Calculated properties

Q: What does GW (G0W0@PBE) give for CdBaPF in P4/nmm?
A: The computed smallest direct gap is 1.861 eV.

Q: What does DFT (LDA) give for Sc2Se3 in R-3m (remark: without LO-TO splitting)?
A: The highest zone-center phonon is 299 cm⁻¹.

Q: What does PBE+D3(BJ) give for inverse perovskite Ba3PbO in Pm-3m?
A: The longitudinal speed of sound in a polycrystal is 3.424 km/s, the transverse speed of sound in a polycrystal is 2.086 km/s and the elastic Debye temperature is 212.1 K.

Task: estimate the DFT-PBEsol result for TlCu2Se2 in I4/mmm (+1.5% uniaxial deformation along [100]).
Answer: density of states within about 0.2 eV of the Fermi level 0.468 states/eV per atom, energy relative to the unstrained cell 0.709 meV/atom and uniaxial stress, positive in tension 0.837 GPa